At the r²SCAN level, an O atom (bonded to 2 In and 1 Ga; 2.74 Å from the defect) at an O vacancy holding one H (charge -1; as H on metal; the missing O was bonded to 2 In and 2 Ga; nearest metals Ga at 2.1 Å, In at 2.4 Å, Ga at 2.4 Å, In at 2.8 Å and In at 3.2 Å) in amorphous InGaZnO4 (cooled at 270 K/ps) (remark: not checked against measurements; a learned potential made the glass; it may ionize in a larger cell; metals trap two of the electrons, and in HSE06 such forms are almost never as stable as charge +1; includes a lasting rearrangement of the glass; without the cell's charged background, about 0.2 eV higher per unit of positive charge; with the core hole its sign may differ) shows an initial-state O 1s binding-energy shift (relative to its element's mean in the defect-free film) of -0.57 eV and an initial-state O 1s binding-energy shift (relative to the same atom without the defect) of -0.53 eV.